| Compound | Symmetry | Functional | Computed minimum direct band gap [eV] | Computed fundamental gap including spin–orbit effects [eV] |
|---|---|---|---|---|
| CsV$_3$O$_8$ (cesium trivanadate) | P2$_1$/m | HSE | 3.62 | 3.47 |